Calculated properties

ordered Sc0.75In0.25N(110) in No. 123, 9.0 Å slab; PET-OMat-S (machine-learned potential); E_surf 0.98 J/m2